With DFT (PBEsol), we obtain for the (010) face of monoclinic Cu2GeS3 (No. 9) (t_film = 16.7 Å) a VBM depth below vacuum of 5.1 eV.
Calculations on a nanosheet of SbSe3Sr with DFT (PBEsol) yield a VBM depth below vacuum of 6.0 eV.
With DFT (PBEsol), we obtain for the (100) face of ordered In0.8Ga0.2Sb (No. 44) (t_film = 9.1 Å) a VBM depth below vacuum of 4.6 eV.
Calculations on the (10-10) face of K2O7Pb2Si2 (No. 147) (t_film = 9.9 Å) with DFT (PBEsol) yield a VBM depth below vacuum of 4.6 eV.
Calculations on the (0001) face of β-N4Si3 (No. 176) (t_film = 7.3 Å) with WC yield a VBM depth below vacuum of 5.8 eV.
With DFT (PBEsol), we obtain for the (11-20) surface of Ge5SiC2 (P3m1) (7.2 Å film) a VBM depth below vacuum of 4.7 eV.
Calculations on a sheet of WMoS4 (Cm) (2 layers) with PBE+D3(BJ) (remark: doubtful) yield a VBM depth below vacuum of 5.3 eV.
With PBE+D3, we obtain for the (010) face of AlGaNP (No. 8) (t_film = 7.0 Å) a VBM depth below vacuum of 4.9 eV.